| Compound | Symmetry | System | Method | Remark | Result |
|---|---|---|---|---|---|
| tetragonal CsKIn2Pb2 | P4mm | +3.38% [100]/[001] shear strain | PBEsol | doubtful | N(E) within ~0.2 eV of EF 0.167 states/eV per atom |
| D022 TaPd3 | - | - | LDA | - | N(E) within ~0.2 eV of EF 0.367 states/eV per atom; ⟨vF⟩ 5.214 10⁵ m/s |